Calculated properties

Calculations on HfZrCN (P3m1) (uniaxial strain ε = -1.2% along [1-100]) with PET-OMat-S (machine-learned potential) yield an elastic strain energy of 2.067 meV atom⁻¹ and an applied uniaxial stress (σ > 0 for tension) of -4.569 GPa.
With MACE-MPA-0 (machine-learned potential), we obtain for ScAl2N3 (P6_3mc) (+3.38% [1-100]/[11-20] shear strain) an elastic strain energy of 3.896 meV atom⁻¹ and a shear component of the stress tensor of 3.095 GPa.
With DFT-LDA, we obtain for WMoN2 (Pmm2) (+0.75% uniaxial strain along [100]) a cell volume per atom of 9.9 Å³/atom.
Calculations on Co2Ni2Cu (R3m) with GGA-PBEsol yield a density of states within about 0.2 eV of the Fermi energy of 1.038 states/eV per atom, a near-EF spin polarization of -67.82 % and a largest local magnetic moment (spin contribution) of 1.582 Bohr magnetons.